Computed values

| Formula | Space group | Case | Functional | Remark | Result |
|---|---|---|---|---|---|
| CeHf2W6 | P-3m1 | spin-restricted | DFT-PBE | - | crystallographic density Dx 15.50 g/cm^3; crystal binding energy relative to isolated atoms 7.51 eV/atom; Fermi-level density of states 0.81 per eV per atom |
| rocksalt LuS | - | - | DFT (r2SCAN) | - | net magnetization 0.00 μ_B/atom |
| L12 Pt3In(111) surface | - | - | learned potential, on a structure that it relaxed and DFT didn't | - | energy of adsorption of COOH from a machine-learning force field (MLFF) at the MLFF-relaxed geometry -0.95 eV; energy of adsorption of HCOO from a machine-learning force field (MLFF) at the MLFF-relaxed geometry -0.74 eV; COOH adsorption energy minus HCOO adsorption energy, relaxed and evaluated with a machine-learned interatomic potential -0.21 eV |
| GaSb, doped with 10^19.7 cm⁻³ Ge, grown at 550 °C with anion share 0.22 and 10^−2.5 bar of hydrogen, annealed at 375 °C | - | - | HSE (33% exact exchange) defect energies in mass action | in holes, at the solubility limit | log₁₀(doping limit/cm⁻³) 19.91 |
| PrNiAs2 | Cmme | - | DFT (r2SCAN) | - | atomic volume 20.1 A^3/atom |
| CaPaRu2 | Fm-3m | (311) surface | DFT (r2SCAN) | - | specific surface energy 0.77 J/m2 |
| Cs4ICl3 | Im-3m | - | r2SCAN+rVV10 | - | formation energy from the elements -2.16 eV/atom |
| Cs2Mg2(SO4)3 | P63 | - | DFT (r2SCAN) | - | net magnetization 0.00 μ_B/atom |